1. amorphous In2O3, O atom (bonded to 4 In; 2.90 Å from the defect) at an O vacancy holding one H (charge +1; as H on metal; the missing O was bonded to 3 In; nearest metals In at 2.2 Å, In at 2.2 Å, In at 2.3 Å, In at 3.8 Å and In at 3.8 Å): LAK on r²SCAN geometries (remark: such values missed their lab check; a learned potential made the glass) ¹⁷O QCC (C_Q) -1.94 MHz
2. wurtzite ZnO with Mg on 50% of the cation sites, (0001) film at -1% biaxial strain, one quasi-random Zn24Mg24O48 cell, uniform polarization reversal through the layered hexagonal structure: r²SCAN+rVV10 average volume per cation in the transition-state structure 20.81 Å3, (c/a)_TS 1.446, theoretical Eg (at the transition state) 2.86 eV
3. the reaction Pt(CH3)3(Cp)* → Pt(CH2)(CH3)2(Cp)* + H* on Si-terminated PtSi(011) (axes b < a < c): harmonic transition-state theory on r²SCAN+rVV10//rev-vdW-DF2 (remark: the same calculation in rev-vdW-DF2 missed its lab check on barriers) log10(kf/s⁻¹) at 200 °C 0.9, log10(kf/s⁻¹) at 300 °C 2.8, log10(kf/s⁻¹) at 400 °C 4.2, log₁₀(k_−1/s⁻¹), reverse step, per site with θ = 1 for each reacting adsorbate, T = 300 °C -19.6, base-10 logarithm of the reactive sticking coefficient at 300 °C -6.2
4. gas-phase dissociative ionization e⁻ + TMDSO → CH3SiH(O)CH3 + SiHMe2⁺ + 2 e⁻, parent molecule: 1,1,3,3-tetramethyldisiloxane: r²SCAN-D4//ωB97X-D3(BJ) (remark: not checked against measurements) minimum energy thermochemically required for the reaction at 0 K 12.27 eV